At the WC level, the (010) surface of TiPdSi2 (Pmc21) (4.8 Å film) shows a calculated E_gap of 0.19 eV.
At the r2SCAN+SOC level, V substituting for Mo in WMoO6 (P4cc) (1 in 4) shows a substitution energy E_sub of 1.11 eV.
According to HSE06@PBE, a neutral oxygen vacancy in MgSn3O4 (No. 107) (32 atoms/cell) has a calculated widest band gap in the vicinity of the Fermi level of 0.872 eV and a calculated E_gap (HOMO-LUMO) of 0.872 eV.
According to GGA-PBE, a neutral Bi-on-Te antisite (site 2 of 3) in a sheet of BiSb3S3Te3 (20-atom cell) (remark: doubtful) has a work function Φ of 4.80 eV.